First-principles data

crystal	system	theory	remark	result
Cu substituting for Al at the coincidence interface of Al-terminated θ-CuAl2(001) with TiN(001)	interface area per antisite atom 0.72 nm², commensurate at 1:4 surface cells, 0° twist, TiN strains 0.3% / 0.3%	DFT-r2SCAN	this method missed its lab check; an idealized interface, with no sites tried inside the TiN	change in work of separation per antisite atom from the Rice–Wang model, antisite on the CuAl2 fracture surface, negative for embrittlement 0.17 eV; ΔW_sep/A, antisite atom on the CuAl2 fracture surface 0.04 J/m^2
W substituting for Si at the (112)[1-10] symmetric tilt grain boundary in C11b WSi2	one antisite atom per 0.82 nm²	DFT-PBEsol	not checked against measurements	E_seg(free surface) − E_seg(interface) per antisite atom in the Rice-Wang model, with E_seg negative if bound and the most stable site on either fracture surface 0.25 eV